Calculated properties

Compound; Symmetry; System; Method; Result
YSbO4; P2_1/c; -; r²SCAN; "wavenumber of the most intense infrared band 363 cm^-1; integrated molar absorption coefficient of the strongest IR band 643 km/mol; total infrared intensity 4900 km/mol; highest longitudinal-optic (LO) polar mode frequency 796 cm^-1"
hexagonal HgO; -; CB electrons; r2SCAN + spin-orbit coupling; "peak τ-scaled power factor σS²/τ at 300 K 8.8 ×10¹⁰ W/(m K² s); peak τ-scaled power factor σS²/τ at 600 K 20 ×10¹⁰ W/(m K² s); peak τ-scaled power factor σS²/τ at 900 K 33 ×10¹⁰ W/(m K² s)"